Task: estimate the RPBE//r2SCAN+rVV10 result for Ge(100)-(2×1) with each dimer capped by two H, one per atom, plus 6.3 adsorbed O per nm² (1.28 nm² cell) (remark: a rebuilt layer, which a real surface needn't reach; r2SCAN+rVV10 missed its lab check on level shifts).
Answer: vacuum-level shift ΔE_vac from the unmodified surface, with the slab-interior potential as reference 0.63 eV